First-principles data

H at an interstitial site in amorphous In-Ga-Zn oxide (In:Ga:Zn = 2:1:2 at. ratio), per-site values, averaged by HSE06 (relaxed in HSE06) + transition-state theory with r2SCAN prefactors (remark: a learned potential made the glass; not checked against measurements) => log10 proton-transfer rate constant (s⁻¹) at 100 °C, O–H···O → O···H–O, lowest-barrier hop, q = +1 3.7
amorphous InGaZnO4 of low density (4.75 g/cm³), In atom (neighbours O at 2.05, 2.11, 2.13, 2.14 and 2.23 Å; nearest metal Zn at 2.94 Å; 4.37 Å from the defect) at an O vacancy holding one H (charge 0; as H on metal; the missing O was bonded to 2 In, 1 Ga and 1 Zn; nearest metals In at 1.9 Å, In at 2.5 Å, Zn at 2.6 Å, Ga at 2.9 Å and Zn at 3.4 Å) by HSE06 on r2SCAN geometries (remark: a learned potential made the glass; it may ionize in a larger cell; this form is never the stable one in HSE06) => local s spin magnetization inside the PAW sphere 0.005 electrons, p spin population ρ_p inside the atom's PAW sphere 0.000 electrons, d component of the site-projected spin magnetisation (PAW sphere) 0.000 electrons